DFT results

Crystal  System  Method  Remark  V_rel (q = -1, EF = VBM) [Å3]  Relaxation volume (charge state -1, electron reservoir at the CBM) [Å3]
corundum (aluminum(III) oxide)  As interstitial, lowest-energy structure on the migration pathway  DFT-HSE06  not checked against measurements  27.2  18.9